Calculated properties

near-interfacial V_In defect with one H atom added, a-HfO2 on a-In2O3, distance from interface 1 into the amorphous In2O3: 0.8 Å by DFT (r2SCAN) (remark: one site in one model; includes a wider rearrangement of the stack; not checked against measurements) → energy to release H to an interstitial site 4.9 Å into amorphous In2O3, Fermi level at the VBM of amorphous In2O3 -0.31 eV